DFT results

crystal  space group  method  H adsorption energy (BEEF-vdW) [eV]  S adsorption energy (BEEF-vdW) [eV]  hydrogen adsorption energy minus sulfur adsorption energy with the BEEF-vdW functional [eV]
NbPt8 (110) surface  I4/mmm, No. 139  BEEF-vdW, on RPBE's structures  -0.33  -1.76  1.42